| crystal | symmetry | theory | result |
|---|---|---|---|
| BaGeHIr | P3m1, no. 156 | DFT-r2SCAN | mass density 8.10 g/cm3; energy relative to competing phases 147 meV per atom; cohesive energy of the solid 4.38 eV per atom; N(EF) 0.30 per eV per atom |
| NSc2Tl | P63/mmc, no. 194 | phonons alone in PBEsol, at 300 K | 300 K mean free path of conduction electrons 7.9 nm |
| HfZnP2 | P3m1 | DFT-r2SCAN | mass density 6.53 g/cm3; energy relative to competing phases 108 meV per atom; cohesive energy of the solid 4.41 eV per atom; N(EF) 0.07 per eV per atom |
| LiNbO6W | R3, no. 146 | DFT-HSE06 | computed minimum vertical gap between the valence and conduction bands 4.54 eV; mass density 5.99 g/cm3; energy relative to competing phases 26 meV per atom |